Al2 Rh1 Ru3 Ti2 (#123) by HSE06 → calculated band gap 0.00 eV
Ge1 Si1 W2 (#10) by HSE06 → calculated band gap 0.00 eV